Relaxed structures from a DFT study of B on Si's site at the Si core of the 30° Shockley partial in SiC (F-43m)

They can include metastable forms and reference structures, such as a clean host or a free molecule. Learned potentials proposed many of the starting structures, and made any amorphous part.

The defect in the dipole's cell (BC288Si287, net moment 1 μB), relaxed in r2SCAN:
576
Lattice="16.4965 -15.1155 0.7512 15.6266 15.1155 -0.6638 0 0 12.3218" pbc="T T T"
C 9.608 7.231 -0.272
Si 20.343 5.346 -0.164
C 20.323 7.224 -0.172
Si 11.403 7.857 -0.19
Si 22.095 7.853 -0.227
C 11.421 9.753 -0.171
C 16.858 2.198 -0.051
Si 13.274 2.826 -0.089
Si 18.622 2.831 -0.075
C 13.223 4.712 -0.141
C 18.574 4.714 -0.122
Si 15.004 5.338 -0.12
C 14.987 7.225 -0.132
Si 16.767 7.851 -0.128
C 16.771 9.737 -0.105
Si 13.217 10.374 -0.11
Si 18.548 10.361 -0.124
C 18.567 12.246 -0.073
Si 11.669 0.3 0.043
Si 16.946 0.312 0.038
C 13.262 12.265 -0.04
Si 15.061 12.899 -0.021
C 9.975 -0.364 0.116
Si 9.99 -2.254 0.229
Si 20.653 -2.182 0.188
C 22.522 -5.329 0.319
C 24.318 -2.759 0.331
Si 8.254 -4.819 0.366
Si 24.314 -4.675 0.388
C 8.274 -2.997 0.36
C 6.465 -5.397 0.453
Si 4.705 -2.236 0.547
Si 26.12 -2.134 0.646
C 4.733 -0.339 0.657
Si 3.045 0.318 0.742
C 31.67 -0.32 0.842
C 26.166 -0.222 0.945
Si 29.911 0.319 0.894
C 3.235 2.21 0.912
Si 5.057 2.82 0.974
Si 26.508 2.864 1.133
C 5.098 4.714 1.058
C 26.538 4.745 1.167
Si 6.904 5.32 1.19
Si 8.708 7.876 1.241
C 7.368 -0.503 1.259
C 8.785 2.145 1.318
C 24.771 2.187 1.271
C 10.525 4.702 1.329
Si 23.001 5.375 1.288
C 22.987 7.245 1.295
B 24.751 0.556 1.354
Si 10.566 2.81 1.385
Si 21.275 2.847 1.406
C 15.904 4.711 1.428
C 21.237 4.728 1.367
Si 12.314 5.336 1.382
Si 17.679 5.34 1.418
C 12.303 7.228 1.364
C 17.658 7.223 1.408
Si 19.433 7.849 1.379
Si 14.092 7.853 1.404
C 14.104 9.744 1.429
C 19.431 9.73 1.398
Si 15.891 10.37 1.446
C 23.301 -0.22 1.543
C 14.183 2.196 1.475
C 19.521 2.206 1.47
Si 15.954 2.826 1.476
C 15.93 12.26 1.506
Si 17.717 12.894 1.495
C 12.528 -0.325 1.621
C 17.86 -0.315 1.589
Si 9.001 0.268 1.571
Si 14.284 0.31 1.585
Si 19.621 0.322 1.56
C 14.399 -12.901 1.69
Si 16.182 -12.271 1.67
C 16.231 -10.38 1.73
Si 18.018 -9.752 1.742
Si 16.224 -4.718 1.739
C 16.18 -2.832 1.69
Si 12.612 -2.21 1.707
Si 17.952 -2.2 1.687
Si 12.686 -9.746 1.778
C 12.689 -7.863 1.796
C 18.036 -7.86 1.765
Si 14.465 -7.233 1.765
Si 19.825 -7.231 1.801
C 14.449 -5.348 1.753
C 19.823 -5.335 1.783
Si 10.889 -4.737 1.816
Si 21.614 -4.693 1.83
C 10.857 -2.854 1.781
C 21.591 -2.791 1.767
Si 7.359 -2.306 1.84
Si 23.384 -2.11 1.795
C 23.416 -7.884 1.92
Si 9.138 -7.253 1.895
C 9.126 -5.384 1.908
C 25.219 -5.327 1.964
Si 5.577 -4.767 2.008
C 5.59 -2.895 2.036
Si 27.02 -4.714 2.104
Si 5.796 0.273 2.113
C 27.054 -2.815 2.174
Si 28.869 -2.207 2.254
C 2.183 -0.326 2.275
Si 0.434 0.316 2.323
C 28.982 -0.312 2.401
Si 27.227 0.346 2.461
C 5.988 2.153 2.504
C 27.377 2.231 2.645
Si 25.661 5.375 2.726
Si 7.816 2.744 2.781
Si 23.898 2.897 2.795
C 7.813 4.664 2.767
C 23.887 4.764 2.805
Si 9.607 5.321 2.842
C 9.608 7.23 2.808
C 22.162 2.23 2.948
C 13.22 4.708 2.94
Si 20.344 5.349 2.914
C 14.987 7.225 2.948
C 20.325 7.229 2.908
Si 11.402 7.86 2.889
Si 22.097 7.861 2.85
C 11.416 9.759 2.907
Si 22.272 0.352 3.029
C 11.484 2.184 2.968
C 16.859 2.198 3.027
Si 13.267 2.82 2.993
Si 18.622 2.832 3.003
C 18.575 4.716 2.958
Si 15.003 5.337 2.961
Si 16.769 7.852 2.952
C 16.777 9.741 2.975
Si 13.213 10.376 2.969
Si 18.558 10.366 2.956
C 13.252 12.269 3.038
C 18.599 12.258 3.005
C 15.198 -0.32 3.13
C 20.524 -0.303 3.119
Si 11.587 0.302 3.135
Si 16.953 0.313 3.112
Si 15.051 12.899 3.059
C 17.057 -12.904 3.199
Si 13.525 -12.265 3.249
Si 18.854 -12.275 3.211
C 13.515 -2.841 3.246
Si 15.277 -2.205 3.218
C 9.792 -0.344 3.216
C 13.566 -10.376 3.302
C 18.905 -10.383 3.283
Si 20.701 -9.762 3.338
Si 15.346 -9.748 3.279
C 15.356 -7.86 3.301
Si 11.802 -7.239 3.348
Si 17.138 -7.232 3.302
C 11.788 -5.36 3.34
C 17.126 -5.344 3.288
Si 13.555 -4.724 3.294
Si 18.909 -4.714 3.305
C 18.867 -2.826 3.251
Si 9.945 -2.221 3.314
Si 20.647 -2.186 3.265
C 10.033 -7.874 3.408
C 20.722 -7.864 3.355
Si 22.517 -7.237 3.431
C 22.524 -5.327 3.4
C 24.335 -2.755 3.419
C 6.457 -5.378 3.533
Si 8.219 -4.739 3.452
Si 24.319 -4.678 3.469
C 8.181 -2.82 3.451
Si 4.767 -2.245 3.622
Si 26.165 -2.187 3.718
C 4.944 -0.351 3.713
Si 3.142 0.302 3.804
C 31.637 -0.32 3.921
C 26.362 -0.307 4.003
Si 29.883 0.321 3.97
C 3.259 2.197 3.986
Si 5.072 2.809 4.047
Si 24.745 0.526 4.081
C 5.104 4.708 4.131
Si 26.539 2.903 4.213
C 26.548 4.768 4.249
C 24.778 2.33 4.34
Si 6.906 5.318 4.266
Si 8.708 7.873 4.322
C 8.751 2.126 4.417
C 10.518 4.693 4.412
C 21.235 4.728 4.447
Si 22.998 5.375 4.365
C 12.301 7.225 4.443
C 22.987 7.245 4.37
C 19.515 2.206 4.549
Si 10.553 2.796 4.473
Si 21.268 2.848 4.487
C 15.905 4.711 4.509
Si 12.31 5.331 4.463
Si 17.679 5.339 4.498
C 17.658 7.222 4.488
Si 19.433 7.848 4.46
Si 14.091 7.852 4.484
C 14.103 9.743 4.507
C 19.428 9.727 4.482
Si 15.891 10.37 4.523
C 23.19 -0.281 4.624
Si 14.288 0.309 4.646
Si 19.605 0.322 4.64
C 14.185 2.195 4.553
Si 15.955 2.825 4.555
C 15.931 12.261 4.579
Si 17.719 12.895 4.565
Si 16.176 -12.271 4.75
C 12.535 -0.328 4.668
C 17.849 -0.317 4.668
C 14.39 -12.901 4.77
C 16.227 -10.38 4.81
Si 18.015 -9.751 4.822
C 18.032 -7.861 4.846
Si 14.467 -7.231 4.847
C 14.449 -5.346 4.836
Si 16.223 -4.718 4.821
C 10.858 -2.859 4.835
C 16.177 -2.833 4.772
C 21.577 -2.81 4.848
Si 12.612 -2.213 4.774
Si 17.947 -2.202 4.768
Si 8.929 0.261 4.823
Si 12.693 -9.735 4.859
C 12.693 -7.855 4.879
Si 19.822 -7.235 4.882
C 19.817 -5.341 4.864
Si 10.89 -4.74 4.882
Si 21.606 -4.705 4.912
Si 23.365 -2.154 4.882
C 23.416 -7.886 4.998
Si 9.138 -7.255 4.955
C 9.127 -5.387 4.953
C 25.218 -5.331 5.046
Si 5.574 -4.772 5.1
C 5.577 -2.904 5.149
Si 7.337 -2.299 5.102
Si 27.021 -4.722 5.193
C 27.055 -2.825 5.271
Si 28.87 -2.208 5.343
C 2.194 -0.324 5.317
Si 0.44 0.316 5.376
Si 5.719 0.289 5.367
C 28.984 -0.313 5.502
Si 27.233 0.345 5.587
C 5.955 2.177 5.603
C 7.34 -0.491 5.681
C 27.372 2.233 5.726
C 7.807 4.672 5.849
Si 25.657 5.387 5.81
Si 7.797 2.759 5.872
Si 23.888 2.908 5.898
C 23.882 4.775 5.889
Si 9.605 5.322 5.923
C 9.608 7.229 5.889
Si 22.095 7.853 5.93
C 11.501 2.185 6.047
C 22.158 2.224 6.021
C 13.223 4.712 6.02
C 18.575 4.713 6.039
Si 15.005 5.338 6.041
Si 20.343 5.345 5.996
C 14.986 7.225 6.028
C 20.324 7.224 5.989
Si 11.403 7.856 5.971
Si 16.767 7.851 6.033
C 11.421 9.752 5.989
Si 18.548 10.361 6.037
Si 22.247 0.344 6.123
C 16.857 2.197 6.11
Si 13.274 2.826 6.072
Si 18.62 2.83 6.085
C 16.77 9.737 6.056
Si 13.217 10.373 6.05
C 18.567 12.246 6.088
C 13.263 12.265 6.117
Si 15.063 12.899 6.138
C 15.181 -0.319 6.213
C 20.501 -0.306 6.191
Si 11.67 0.3 6.204
Si 16.943 0.311 6.194
C 17.059 -12.905 6.272
Si 13.525 -12.265 6.332
Si 18.858 -12.277 6.285
C 13.504 -2.836 6.327
C 18.86 -2.831 6.331
Si 15.269 -2.205 6.299
Si 20.634 -2.19 6.345
C 9.976 -0.364 6.277
C 13.566 -10.376 6.383
C 18.906 -10.385 6.357
Si 20.703 -9.768 6.415
Si 15.346 -9.749 6.361
C 15.356 -7.861 6.382
C 20.722 -7.87 6.435
Si 11.799 -7.232 6.43
Si 17.137 -7.234 6.383
C 11.779 -5.351 6.422
C 17.124 -5.347 6.369
Si 13.55 -4.72 6.375
Si 18.905 -4.719 6.386
Si 9.99 -2.254 6.39
C 10.025 -7.855 6.489
Si 22.516 -7.243 6.512
C 22.52 -5.334 6.481
Si 8.255 -4.819 6.526
C 8.275 -2.997 6.52
C 24.321 -2.764 6.499
C 6.465 -5.397 6.612
Si 24.315 -4.685 6.551
Si 4.705 -2.237 6.707
Si 26.147 -2.174 6.808
C 4.732 -0.339 6.818
Si 3.043 0.317 6.902
C 31.672 -0.321 6.997
Si 29.917 0.319 7.048
C 26.297 -0.284 7.101
C 3.234 2.209 7.073
Si 5.057 2.819 7.135
C 5.097 4.713 7.219
Si 26.522 2.896 7.295
C 26.545 4.766 7.328
C 7.368 -0.504 7.42
C 24.751 2.347 7.416
Si 6.903 5.318 7.351
Si 22.997 5.385 7.449
Si 8.708 7.872 7.403
C 8.785 2.144 7.479
Si 10.566 2.809 7.547
C 10.525 4.702 7.491
C 21.238 4.727 7.529
Si 12.314 5.336 7.543
C 12.303 7.228 7.526
C 22.986 7.252 7.456
Si 19.435 7.849 7.541
C 14.184 2.195 7.636
C 19.518 2.204 7.632
Si 15.955 2.825 7.638
Si 21.272 2.845 7.57
C 15.905 4.711 7.59
Si 17.68 5.339 7.58
C 17.659 7.223 7.569
Si 14.092 7.854 7.566
C 14.103 9.744 7.591
C 19.431 9.729 7.559
Si 15.89 10.37 7.607
C 23.087 -0.311 7.662
Si 9.001 0.268 7.732
Si 14.286 0.31 7.747
Si 19.602 0.319 7.722
C 15.929 12.261 7.667
Si 17.717 12.894 7.656
C 14.397 -12.902 7.848
Si 16.182 -12.273 7.829
Si 17.945 -2.204 7.849
C 12.529 -0.325 7.782
C 17.849 -0.318 7.75
Si 24.725 0.529 7.751
C 16.23 -10.382 7.89
Si 18.017 -9.755 7.903
Si 12.691 -9.737 7.939
C 18.032 -7.865 7.926
Si 14.466 -7.231 7.926
C 14.448 -5.347 7.914
C 19.812 -5.347 7.943
Si 16.222 -4.719 7.9
C 10.858 -2.853 7.942
C 16.176 -2.834 7.851
C 21.558 -2.824 7.928
Si 12.613 -2.21 7.868
C 12.692 -7.856 7.957
Si 19.82 -7.239 7.962
Si 10.89 -4.735 7.977
Si 21.598 -4.714 7.992
Si 7.359 -2.306 8.001
Si 23.334 -2.162 7.952
C 23.415 -7.886 8.081
Si 9.138 -7.249 8.057
C 9.127 -5.381 8.069
C 25.22 -5.331 8.126
Si 5.578 -4.768 8.169
C 5.59 -2.896 8.197
Si 27.024 -4.724 8.271
C 27.063 -2.831 8.343
Si 5.795 0.272 8.274
Si 28.88 -2.214 8.419
C 2.182 -0.326 8.436
Si 0.433 0.315 8.485
C 29.025 -0.321 8.569
Si 27.294 0.326 8.657
C 5.988 2.152 8.665
C 27.377 2.226 8.801
Si 7.816 2.744 8.942
C 7.813 4.664 8.928
Si 25.663 5.385 8.892
Si 23.893 2.945 8.991
C 23.88 4.796 8.978
Si 9.607 5.321 9.003
C 9.608 7.229 8.97
Si 22.098 7.861 9.015
C 11.484 2.184 9.13
C 22.167 2.223 9.108
C 13.22 4.708 9.101
C 18.578 4.714 9.12
Si 15.003 5.337 9.122
Si 20.347 5.347 9.078
C 14.987 7.225 9.109
C 20.326 7.228 9.07
Si 11.402 7.858 9.053
Si 16.769 7.852 9.113
C 16.777 9.741 9.136
C 11.417 9.756 9.074
Si 13.213 10.375 9.134
Si 18.558 10.366 9.117
Si 22.228 0.331 9.218
C 16.861 2.198 9.191
Si 13.268 2.82 9.154
Si 18.625 2.83 9.168
C 13.254 12.267 9.205
C 18.598 12.258 9.167
Si 15.052 12.898 9.223
C 15.2 -0.32 9.295
C 20.493 -0.311 9.289
Si 11.587 0.302 9.296
Si 16.956 0.312 9.279
C 17.056 -12.905 9.359
Si 13.528 -12.265 9.41
Si 18.853 -12.276 9.372
C 18.904 -10.384 9.444
Si 15.347 -9.749 9.44
C 17.122 -5.346 9.45
C 13.515 -2.84 9.408
C 18.857 -2.832 9.413
Si 15.277 -2.205 9.38
Si 20.632 -2.196 9.431
C 9.792 -0.344 9.377
C 13.567 -10.376 9.462
Si 20.701 -9.763 9.5
C 15.356 -7.861 9.462
C 20.721 -7.866 9.516
Si 11.804 -7.235 9.51
Si 17.137 -7.234 9.463
C 11.788 -5.358 9.502
Si 13.555 -4.723 9.455
Si 18.904 -4.719 9.467
Si 9.946 -2.221 9.475
C 10.034 -7.867 9.57
Si 22.516 -7.239 9.593
C 22.522 -5.33 9.56
Si 8.22 -4.739 9.614
Si 24.318 -4.678 9.629
C 8.181 -2.82 9.613
C 24.33 -2.75 9.572
C 6.458 -5.379 9.695
Si 4.767 -2.245 9.783
Si 26.177 -2.183 9.887
C 4.944 -0.351 9.874
Si 3.142 0.302 9.966
C 31.645 -0.322 10.09
Si 29.894 0.319 10.148
Si 24.777 0.524 10.119
C 3.258 2.197 10.147
C 26.418 -0.317 10.197
Si 5.072 2.809 10.208
C 5.104 4.708 10.292
Si 26.54 2.901 10.38
C 26.553 4.769 10.409
Si 6.906 5.319 10.428
C 24.786 2.336 10.505
Si 23 5.376 10.543
C 22.988 7.246 10.54
Si 8.708 7.875 10.483
C 8.751 2.126 10.578
Si 10.553 2.796 10.634
C 10.518 4.693 10.573
C 21.239 4.727 10.611
Si 12.31 5.331 10.624
C 12.301 7.224 10.606
C 17.658 7.222 10.649
Si 19.433 7.848 10.622
Si 14.091 7.852 10.646
C 19.428 9.727 10.643
C 14.185 2.195 10.714
C 19.522 2.205 10.715
Si 15.956 2.825 10.717
Si 21.278 2.845 10.655
C 15.905 4.711 10.669
Si 17.68 5.339 10.659
C 14.104 9.742 10.67
Si 15.891 10.37 10.685
C 15.932 12.26 10.742
Si 17.719 12.895 10.728
C 12.536 -0.328 10.83
C 17.857 -0.316 10.841
C 23.208 -0.272 10.769
Si 14.289 0.309 10.809
Si 19.616 0.322 10.82
C 14.392 -12.902 10.932
Si 16.177 -12.271 10.911
C 16.179 -2.832 10.935
Si 12.613 -2.213 10.936
Si 17.95 -2.201 10.933
C 16.228 -10.38 10.972
Si 18.015 -9.751 10.984
Si 12.695 -9.734 11.021
C 12.694 -7.854 11.04
C 18.033 -7.86 11.007
Si 14.468 -7.23 11.008
Si 19.822 -7.234 11.043
C 14.45 -5.346 10.997
C 19.817 -5.341 11.024
Si 10.891 -4.739 11.044
Si 16.224 -4.718 10.983
C 10.858 -2.859 10.997
C 21.578 -2.809 11.006
Si 23.366 -2.14 11.038
Si 8.929 0.261 10.984
Si 9.139 -7.254 11.119
C 9.128 -5.386 11.116
Si 21.606 -4.703 11.072
C 23.416 -7.885 11.16
C 25.217 -5.328 11.207
Si 5.574 -4.772 11.262
C 5.577 -2.904 11.31
Si 7.337 -2.299 11.263
Si 27.019 -4.718 11.359
C 27.052 -2.822 11.443
Si 28.867 -2.205 11.51
C 2.196 -0.324 11.481
Si 0.442 0.315 11.543
Si 5.719 0.289 11.527
C 28.983 -0.312 11.682
C 7.34 -0.491 11.842
Si 27.219 0.345 11.773
C 5.955 2.177 11.764
C 27.38 2.232 11.887
Si 7.797 2.759 12.033
C 7.807 4.673 12.01
Si 25.66 5.379 11.974
Si 23.917 2.869 12.08
C 23.893 4.752 12.063
Si 9.605 5.323 12.084
C 11.501 2.185 12.208
C 22.172 2.228 12.188
Si 22.327 0.356 12.309
C 17.06 -12.904 12.434
Si 18.858 -12.276 12.447
C 15.182 -0.318 12.376
C 20.553 -0.299 12.371
Si 13.526 -12.266 12.494
C 13.568 -10.377 12.544
C 18.906 -10.384 12.519
Si 15.347 -9.749 12.522
C 15.358 -7.86 12.543
Si 17.139 -7.232 12.544
C 17.128 -5.343 12.53
Si 13.55 -4.721 12.536
Si 18.911 -4.712 12.547
C 13.505 -2.836 12.489
C 18.872 -2.824 12.493
Si 15.271 -2.204 12.461
Si 20.703 -9.766 12.576
C 20.723 -7.867 12.596
Si 11.799 -7.234 12.591
C 11.779 -5.353 12.583
C 10.026 -7.86 12.651
Si 22.517 -7.238 12.673
